Computed values

RuCu2Al intermetallic (space group #216) | HSE06 | average volume per atom: 12.6 A^3/atom
potassium dititanate (space group #12) | PBEsol | average volume per atom: 15.4 A^3/atom